Calculated properties

Formula	Case	Functional	Remark	Result
protonolysis reaction IrF6 + HN(CH3)2 → Ir(N(CH3)2)F5 + HF in the gas phase	-	PW6B95-D3(BJ)//ωB97X-D3(BJ)	the same calculation in ωB97M-V missed its lab check on activation energies; spin-contaminated; strong spin-orbit coupling is left out	ΔH‡ (298 K, doublet path, vs. separated reactants) 8.1 kJ mol⁻¹
gas-phase reaction BCl2(OiPr) → BCl2(OH) + propene	-	CCSD(T)//PBE0-D3(BJ)	not checked against measurements	enthalpy of activation, ΔH‡, at T = 298 K for one step 237.0 kJ mol⁻¹
the gas-phase protolysis MoCp(CO)2(NO) + N2H4 → Mo(NH2NH)(CO)2(NO) + CpH	-	PBE0-D3(BJ)//ωB97X-D3(BJ)	the same calculation in ωB97M-V missed its lab check on activation energies; the saddle lies below the separated products	activation enthalpy ΔH‡ at 298 K for the singlet pathway from isolated reactants 99.9 kJ mol⁻¹
gas-phase reaction GeH3(OiPr) → GeH4 + Me2CO	-	r²SCAN-D4//PBE0-D3(BJ)	not checked against measurements	enthalpy of activation, ΔH‡, at T = 298 K for one step 240.1 kJ mol⁻¹
gas-phase reaction SiH3(OCH2CF3) → SiH2 + CF3CH2OH	-	ωB97M-V//PBE0-D3(BJ)	not checked against measurements	enthalpy of activation, ΔH‡, at T = 298 K for one step 321.5 kJ mol⁻¹; GTS − G_reactants at 298 K and 1 bar, single step 321 kJ mol⁻¹; GTS − G_reactants at 500 K and 1 bar, single step 320 kJ mol⁻¹; GTS − G_reactants at 700 K and 1 bar, single step 319 kJ mol⁻¹
the gas-phase reaction W(CH3)6 → W(CH2)(CH3)4 + CH4	-	r²SCAN-D4//PBE0-D3(BJ)	the same calculation in ωB97M-V missed its lab check on main-group barriers	ΔH‡ at 298 K for one step 132.4 kJ mol⁻¹
the gas-phase protolysis Ir(acac)(cod) + HI → Ir(cod)I + Hacac	Hacac: acetylacetone (enol), acac: acetylacetonate, cod: 1,5-cyclooctadiene	r²SCAN-D4//ωB97X-D3(BJ)	the same calculation in ωB97M-V missed its lab check on activation energies; the saddle lies below the separated products	activation enthalpy ΔH‡ at 298 K for the singlet pathway from isolated reactants 16.0 kJ mol⁻¹
gas-phase reaction CoCp(CO) + Si(OH)(NH2)3 → CoH(OSi(NH2)3)Cp(CO)	second reactant: a molecular model of a silanol on nitride; surface modeled: silicon nitride	PW6B95-D3(BJ)//ωB97X-D3(BJ)	not checked against measurements	enthalpy barrier at 298 K with respect to the free reactants on the triplet potential energy surface 117.7 kJ mol⁻¹